Simulation summary

[PBEsol] Y3AlF12 in Im-3m (remark: doubtful: the cell and its end members may not have kept one structure): energy of mixing from YF3 and AlF3 in the Pm-3m structure = 57.04 meV/atom